Formula; Space group; System; Functional; Remark; Highest Γ-point phonon frequency [cm-1]
tetragonal AuV4; I4/m; in the unit cell of Ta4Au; PBEsol; without LO-TO splitting; 203